Simulation summary

Within revPBE, TiZrSr$_{2}$O$_{6}$ (P4/mmm) is found to have a ΔH$_{f}$ of -3.17 eV per atom. HgSb$_{2}$O$_{6}$ (P$\bar{3}$1m) was studied in SevenNet-l3i5+D3(BJ) (machine-learned potential), where its ΔH$_{f}$ equals -1.23 eV per atom. Sc$_{3}$Lu$_{5}$Te (P$\bar{6}$2m) was studied in DFT (r2SCAN), where its ΔH$_{f}$ equals -0.31 eV per atom. A two-dimensional structure of Pt$_{2}$SSe$_{3}$ (P2/m) (1L) was studied in rev-vdW-DF2, where its ΔH$_{f}$ equals -0.30 eV per atom. Be3CdS2Te2 (R3m) was studied in MACE-MPA-0 (machine-learned potential), where its ΔH$_{f}$ equals -0.51 eV per atom. Within MACE-MPA-0 (machine-learned potential), AuNiPdSn (P3m1) is found to have a ΔH$_{f}$ of -0.06 eV per atom. Within DFT (r2SCAN), MgSn5O6 (Pmm2) (remark: doubtful: it includes the strain energy of another functional's geometry) is found to have a ΔH$_{f}$ of -1.54 eV per atom. Within DFT (r2SCAN), Ti2NbN3 (Pmmm) is found to have a ΔH$_{f}$ of -1.70 eV per atom.